interstitial H near the Al2O3/In-terminated InAs(001) interface, 2.1 Å into the InAs from interface 2, the lower cation-terminated (001) face of InAs against Al2O3, bonded to 1 As at charge +1, bonded to 1 In at charge -1 by hybrid DFT (HSE06) (remark: one site in one model; a charge may be bound only by the small cell; this method missed its lab check) => isotropic In-115 hyperfine coupling of the atom with the most spin (charge state 0) 1820.6 MHz
near-interface arsenic vacancy in the HfO2/In-terminated InAs(001) stack, 1.9 Å into the InAs from interface 1, the upper cation-terminated (001) face of InAs against HfO2, at a site bonded to 4 In by hybrid DFT (HSE06) (remark: one site in one model; this method missed its lab check) => isotropic In-115 hyperfine coupling of the atom with the most spin (charge state +2) 4435.9 MHz
an As vacancy near the interface of Al2O3 on As-terminated In0.5Ga0.5As(001), 1.1 Å into the In0.5Ga0.5As from interface 1, the upper As-terminated (001) face of In0.5Ga0.5As against Al2O3, at a site bonded to 1 Al + 1 Ga + 1 In by hybrid DFT (HSE06) (remark: one site in one model; a charge may be bound only by the small cell; this method missed its lab check) => isotropic In-115 hyperfine coupling of the atom with the most spin (charge state 0) 2375.0 MHz
near-interfacial V_O with a neighboring 2 O → 2 N substitution in the a-SiO2/a-InGaZnO4 stack (model 2), 2.3 Å into the amorphous InGaZnO4 from interface 1 by hybrid DFT (HSE06) (remark: one site in one model; involves a charge at which two N have bonded as N2 or its anion; the defect moves or rebonds away from this site; its depth differs with its charge; this method missed its lab check) => isotropic In-115 hyperfine coupling of the atom with the most spin (charge state +5) 9207.6 MHz